CCSD(T)//ωB97X-D3(BJ) predicts that the gas-phase dissociation Co(acac) → Co + acac (acac: acetylacetonato) (remark: not checked against measurements) has a bond dissociation energy (BDE) at 0 K of 4.09 eV.
scalar-relativistic LDA gives an isolated pair of neutral Ar and Bi atoms (lowest electronic state found, relative to the separate atoms) (remark: not checked against measurements; lacks spin-orbit coupling, which matters here) an interaction potential at an internuclear distance of 1 Å of 189.5 eV, an interaction potential at an internuclear distance of 1.1 Å of 128.7 eV, an interaction potential at an internuclear distance of 1.2 Å of 88.44 eV, an interaction potential at an internuclear distance of 1.3 Å of 61.00 eV, an interaction potential at an internuclear distance of 1.4 Å of 42.07 eV and an interaction potential at an internuclear distance of 1.5 Å of 28.99 eV.
DFT-r2SCAN predicts that an O atom (bonded to 1 In and 2 Ga; 2.65 Å from the defect) at an O vacancy holding one H (charge +1; as H on metal; the missing O was bonded to 2 Ga and 1 Zn; nearest metals Ga at 1.7 Å, Ga at 1.9 Å, Zn at 2.3 Å, Ga at 3.6 Å and In at 3.8 Å) in amorphous InGaZnO4 with a low mass density of 4.75 g cm⁻³ (remark: such values missed their lab check; a learned potential made the glass) has a ¹⁷O quadrupolar coupling constant C_Q of 4.90 MHz and an asymmetry ηQ of the quadrupole coupling tensor of 0.77.
r2SCAN-D4//ωB97X-D3(BJ) gives the gas-phase dissociative electron attachment e⁻ + RhH(chd) → RhH⁻ + chd (chd: 1,3-cyclohexadiene) (remark: not checked against measurements) a thermodynamic threshold energy at 0 K of 1.43 eV.
ωB97X-D3(BJ) predicts that gaseous SnCl2(NH2)2⁻ (doublet, anion of: diamidodichlorotin) has a Hirshfeld charge on Sn of 0.34 e, a Hirshfeld partial charge on each chlorine atom of -0.43 e, a q_Hirshfeld per amido ligand of -0.24 e, a Hirshfeld ρs(Sn) of 0.54, a Hirshfeld spin density on each chlorine atom of 0.12 and a Hirshfeld spin on each NH2 group of 0.11.
DFT-r2SCAN gives polar orthorhombic (Pca21) Hf0.5Zr0.5O2 with Si on 6.25% of the cation sites ((111) film at 0% biaxial strain, one quasi-random Hf15Zr15Si2O64 cell, uniform polarization reversal through the tetragonal structure) (remark: not checked against measurements; the tetragonal structure is distorted) a polarization switching barrier of 20.3 meV per formula unit, a total energy change on polarization reversal with the dopant configuration frozen of 8.4 meV per formula unit and a switched charge density along c divided by two (Ps) of 41.9 μC cm⁻².
LAK on r2SCAN geometries gives an O atom (bonded to 3 Ga at 1.83 to 1.98 Å) (the lower in coupling of 2 such) in amorphous Ga2O3 (a-Ga2O3) (pristine, quenched model 1) (remark: such values missed their lab check; a learned potential made the glass) a ¹⁷O quadrupolar coupling constant C_Q of 5.17 MHz.
LAK on r2SCAN geometries predicts that an In atom (neighbours O at 2.01, 2.11, 2.15, 2.20 and 2.28 Å; nearest metal In at 3.30 Å; 4.87 Å from the defect) at an O vacancy (charge +1; the missing O was bonded to 2 In, 1 Ga and 1 Zn; nearest metals In at 2.1 Å, Zn at 2.3 Å, In at 2.6 Å, In at 3.2 Å and Ga at 3.2 Å) in amorphous oxide with a metal composition of In:Ga:Zn = 5:1:3 (remark: not checked against measurements; a learned potential made the glass; it may ionize in a larger cell; the isotropic part lacks core polarization; this form is never the stable one in HSE06) has an isotropic hyperfine constant A_iso of ¹¹⁵In of 83.0 MHz, an A_min(¹¹⁵In) (hyperfine principal value of smallest magnitude) of 81.0 MHz, an intermediate-magnitude principal value of the ¹¹⁵In hyperfine tensor of 81.0 MHz and a strongest principal hyperfine coupling to the indium-115 nucleus of 88.0 MHz.
harmonic transition-state theory on optB88-vdW//rev-vdW-DF2 predicts that the reaction Ni(iPr-amd)2* → Ni(iPr-amd)* + iPr-amd* on Ni/Si-terminated NiSi(111) (iPr-amd: N,N'-diisopropylacetamidinate) (remark: the same calculation in rev-vdW-DF2 missed its lab check on barriers; the barrier may be far too high, as the path may not begin at the reactant's lowest pose) has a log10 kf(200 °C) in s⁻¹ of 2.5, a log10 kf(300 °C) in s⁻¹ of 4.1, a log10 kf(400 °C) in s⁻¹ of 5.3, a log10 kb (s⁻¹ per site, unit coverages) at 300 °C of -18.0 and a log10 of the probability of reaction per surface impingement from the gas at 300 °C of 0.0.
r2SCAN with HSE06 band edges predicts that interstitial Na in wurtzite BeO [P63mc] (in the growth that favours it most, with chemical potentials relative to the elements of 0 eV for Na) (remark: a lower state may be missing; not checked against measurements) has an E_form at the VBM (q = +1) of 1.31 eV and an E_form (EF at midgap) of 6.09 eV.
harmonic transition-state theory on rev-vdW-DF2 predicts that the reaction MoO2I* → MoO2* + I* on Mo(321) (remark: this method missed its lab check on barriers) has a log10 kf(200 °C) in s⁻¹ of 10.8, a log10 kf(300 °C) in s⁻¹ of 11.1, a log10 kf(400 °C) in s⁻¹ of 11.2 and a log10 kb (s⁻¹ per site, unit coverages) at 300 °C of 3.0.
DFT-r2SCAN predicts that a Zn atom (neighbours O at 1.88, 1.91 and 2.20 Å; nearest metal Ga at 2.74 Å; 4.56 Å from the defect) at an O vacancy holding one H (charge 0; as H on metal; the missing O was bonded to 3 Ga; nearest metals Ga at 1.9 Å, Ga at 1.9 Å, Ga at 2.5 Å, Ga at 3.3 Å and Ga at 3.3 Å) in amorphous oxide with a metal composition of In:Ga:Zn = 1:3:2 (remark: a learned potential made the glass; this form is never the stable one in HSE06) has a Ns↑ − Ns↓ in the atom's PAW sphere of 0.038 electrons, a l = 1 projected spin population in the atom's PAW augmentation sphere of 0.043 electrons and a d-projected spin population within the atomic PAW sphere of 0.017 electrons.
r2SCAN+rVV10 predicts that hexagonal 2H-MoS2 (P63/mmc) with Mo sites 2% occupied by Ta (3.7×10²⁰ dopants/cm³) (layered bulk, ordered array of neutral dopants, undoped r2SCAN+rVV10 cell) (remark: not checked against measurements) has a mean normal strain (εxx + εyy + εzz)/3 on freeing the cell of -0.044 %, a strain along the c axis if the cell were allowed to relax of -0.461 %, a strain normal to the c axis if the cell were allowed to relax of 0.165 %, a relative change in lattice parameter per unit dopant concentration of -1.18 Å^3 and a calculated band gap change due to dopant-induced lattice strain alone of -0.028 eV.
scalar-relativistic r2SCAN predicts that the isolated neutral Br–Hf diatomic system (minimum-energy electronic state among those found) has an energy of the second-lowest electron configuration found relative to the lowest at r = 1.4 Å of 0.22 eV, an energy of the second-lowest electron configuration found relative to the lowest at r = 1.5 Å of 0.51 eV, an energy of the second-lowest electron configuration found relative to the lowest at r = 1.6 Å of 0.66 eV, an energy of the second-lowest electron configuration found relative to the lowest at r = 1.8 Å of 0.59 eV, an energy of the second-lowest electron configuration found relative to the lowest at r = 2 Å of 0.42 eV and an energy of the second-lowest electron configuration found relative to the lowest at r = 2.2 Å of 0.30 eV.
DFT-r2SCAN gives an O atom (bonded to 1 In, 1 Ga and 1 Zn; 2.93 Å from the defect) at interstitial H (charge -1; as H on metal; nearest metals Ga at 1.8 Å, In at 2.0 Å, Zn at 2.5 Å, In at 3.1 Å and Ga at 3.2 Å) in amorphous In-Ga-Zn oxide (In:Ga:Zn = 2:1:1) (remark: not checked against measurements; a learned potential made the glass; usually not the lowest form at this charge; without the cell's charged background, about 0.2 eV higher per unit of positive charge; with the core hole its sign may differ) an initial-state ΔBE(O 1s) vs. the O mean in the defect-free film of -0.22 eV and an initial-state contribution to the O 1s binding energy shift, referenced to the same atom with no defect present of -0.03 eV.
optB86b-vdW on r2SCAN geometries predicts that vacancy-assisted Pt migration in RuAl [No. 221] (substituting for Al, as a complex with a vacant Al site) (remark: not checked against measurements; a lower, disordered structure isn't counted; a structure wasn't relaxed in its final electronic state; the vacancy wasn't relaxed in its final electronic state) has an impurity–vacancy binding energy (positive if attractive) of 0.61 eV.
r2SCAN on HSE06 geometries gives V_Zn-Al_Zn in wurtzite ZnO (charge 0, spin 1/2, about C1 symmetry, nucleus: Al with 4 O at 1.73 to 1.80 Å, part of the defect, 5.26 Å from the atom with the most spin) a quadrupole coupling constant CQ(²⁷Al) of -6.00 MHz and a spin density integrated over the atom's Voronoi cell of 0.000 electrons.
ωB97M-V/C-PCM//B3LYP-D4 gives the reaction of NH3 with Si(OSiH3)(OH)2–OSiH3 (model compound for SiO2) that cleaves the Si–O linkage in aqueous solution (3 additional explicit H₂O, etchant at 1 mol L⁻¹, alternative pathway (associative) rather than the lowest found) (remark: this method missed its lab check) an overall free-energy barrier ΔG‡ (25 °C, largest climb from the reactants or any earlier minimum) of 124.8 kJ/mol.
r2SCAN+rVV10 predicts that HfO2:Ti (Pca2₁, Ti on 3.12% of cation sites) (zero stress, single Hf31TiO64 SQS, homogeneous polarization switching via the tetragonal phase) has a saddle-point volume per cation site of 33.09 Å^3 and a calculated energy band gap (at the transition state) of 3.79 eV.
transition-state theory on rev-vdW-DF2//r2SCAN+rVV10 predicts that dichlorobis(cyclopentadienyl)hafnium adsorbed on a full inhibitor layer of aniline (bound by aniline + OH* → C6H6N* + H2O; 4.2 per nm²), less one molecule per cell, on amorphous HfO2 with 6.7 OH per nm² (1.19 nm² cell, gas at 10 Pa) (remark: not checked against measurements; one patch of a glass that a learned potential made; with estimated vibrations) has a base-10 logarithm of the equilibrium fractional coverage of the intact adsorbate at 250 °C, without reactions of -7.3.
DFT (LDA) predicts that charge-compensated Be-doped tetragonal Hf0.5Zr0.5O2 (P42/nmc) with Be on 3.12% of cation sites and vacancies on 1.56% of O sites (zero pressure, one Zr16Hf15BeO63 SQS) (remark: the same calculation in r2SCAN+rVV10 missed its lab check) has a ΔE relative to the polar Pca2_1 phase of 5.7 meV per formula unit.
HSE06 on r2SCAN+rVV10 geometries gives wurtzite AlN with 8.33% Sc on the cation sublattice (film orientation (0001), biaxial strain -2%, one Al44Sc4N48 SQS, switching path: uniform, via layered hexagonal) a calculated energy band gap (at the transition state) of 3.90 eV.
transition-state theory on r2SCAN+rVV10 predicts that the reaction Ru(tmm)(CO)3 → Ru(tmm)(CO)2* + CO* (Ru(tmm)(CO)3 = tricarbonyl(trimethylenemethane)ruthenium) at a full inhibitor layer of bis(dimethylamino)dimethylsilane (bound by SiMe2(NMe2)2 → SiC6H17N2* + ½ H2; 1.9 per nm²), less one molecule per cell, on pristine Ru(0001) (1.57 nm² surface unit cell, gas-phase pressure of 10 Pa) (remark: not checked against measurements; from a constrained structure, not a true saddle; with estimated vibrations) has an activation energy for reaction out of the adsorbed state from the Arrhenius equation at 250 °C of 0.12 eV, a log10(A / s⁻¹) for the reaction from the adsorbed state at 250 °C of 13.1, a log k (base 10, k in s⁻¹) for the surface reaction from the adsorbed state at 250 °C of 11.9, a log10 of the reverse rate constant in s⁻¹ at 250 °C of 10.7 and a base-10 logarithm of the per-site forward rate in s⁻¹ at 250 °C, assuming no reverse reaction of 4.2.
DFT-r2SCAN predicts that an In atom (bonded to 7 O at 2.06 to 2.44 Å) in amorphous In-Ga-Zn oxide (In:Ga:Zn = 3:1:1) (defect-free, quenched sample 1) (remark: such values missed their lab check, which had only other elements; a learned potential made the glass) has a ¹¹⁵In quadrupolar coupling constant C_Q of -340 MHz and an asymmetry ηQ of the quadrupole coupling tensor of 0.25.
DFT-HSE06 predicts that ScNiSn [No. 189] (r2SCAN-relaxed structure) has a ballistic-limit conductance per cross-sectional area, current crossing the (0001) plane of 0.522 ×10¹⁵ S/m², a ballistic-limit conductance per cross-sectional area, current crossing the (10-10) plane of 0.0841 ×10¹⁵ S/m², a ballistic-limit conductance per cross-sectional area, current crossing the (11-20) plane of 0.0818 ×10¹⁵ S/m² and a ballistic-limit conductance per cross-sectional area, current crossing the (10-11) plane of 0.454 ×10¹⁵ S/m².
scalar-relativistic ωB97M-V predicts that an isolated pair of neutral S and Pd atoms (lowest electronic state found, head-on collision, by centre-of-mass energy) (remark: not checked against measurements) has a minimum approach distance at an energy of 1000 eV of 0.551 Å and a minimum approach distance at an energy of 3000 eV of 0.377 Å.
DFT-r2SCAN predicts that an O atom (bonded to 1 In and 2 Ga; 2.78 Å from the defect) at interstitial H (charge -1; as H on metal; nearest metals Ga at 1.6 Å, In at 1.9 Å, Ga at 2.7 Å, In at 2.9 Å and Ga at 3.0 Å) in In-Ga-O in the amorphous phase (In:Ga at. ratio 1:1) (remark: not checked against measurements; a learned potential made the glass; usually not the lowest form at this charge; without the cell's charged background, about 0.2 eV higher per unit of positive charge; with the core hole its sign may differ) has an initial-state ΔBE(O 1s) vs. the O mean in the defect-free film of -0.29 eV and an initial-state contribution to the O 1s binding energy shift, referenced to the same atom with no defect present of -0.09 eV.
transition-state theory with Eckart tunneling on r2SCAN-D4//ωB97X-D3(BJ) predicts that the gas-phase protolysis Si(CH3)3(N(CH3)2) + CH3OH → Si(CH3)3(OCH3) + HN(CH3)2 (remark: the same calculation in ωB97M-V missed its lab check on rates) has a log10 k at 100 °C (high-pressure limit, k in cm³ molecule⁻¹ s⁻¹) of -24.3, a log10 k at 200 °C (high-pressure limit, k in cm³ molecule⁻¹ s⁻¹) of -22.3, a log10 k at 300 °C (high-pressure limit, k in cm³ molecule⁻¹ s⁻¹) of -21.0 and a log10 k at 400 °C (high-pressure limit, k in cm³ molecule⁻¹ s⁻¹) of -20.1.
HSE06+rVV10 on r2SCAN+rVV10 geometries gives one Pd atom on free-standing pristine monolayer 1H-WSe2, at 6% biaxial tension (remark: the same calculation in r2SCAN+rVV10 missed its lab check) a binding strength at the deepest site, measured from the isolated atom (positive if bound) of 2.27 eV and an energy of the transition state for crossing the sheet, with the free atom as zero of -0.78 eV.
r2SCAN+rVV10 gives the etch step (*Ge)2(*SiH)Ge(OH) + H2O(g) → (*Ge)(*SiH)Ge(OH)2 + *GeH (H2O breaking the Ge-Ge back bond) on Si0.5Ge0.5(100)-(2×1), with one H on each dimer atom (1.22 nm² cell) (remark: not checked against measurements; one random arrangement of the alloy) a reactant adsorption energy (negative if bound) of -0.49 eV and a relative energy of the product (separated reactants = 0) of 0.34 eV.
r2SCAN+rVV10 predicts that dichlorobis(cyclopentadienyl)hafnium adsorbed on TiN(111) ending in a complete oxygen layer at the would-be nitrogen sites, with every third O atom bonded to H (0.93 nm² supercell) has a Δμ per cell on adsorption (positive for positive end outward) of -0.19 e Å, an adsorption-induced change in work function, ΔW of 0.37 eV, a ZPE correction to E_ads of 0.03 eV and a harmonic adsorption entropy at 250 °C and 1 bar of -193 J/(mol K).
DFT-HSE06 predicts that Co on W's site in free-standing monolayer 2H-WSe2 (remark: a hybrid suits the metal reservoir poorly; a lower bound, as the guest's own compounds aren't counted; not checked against measurements) has a defect formation energy in the neutral charge state, W-rich limit, hcp Co reference of 3.48 eV and a defect formation energy in the neutral charge state, Se-rich limit, hcp Co reference of 1.54 eV.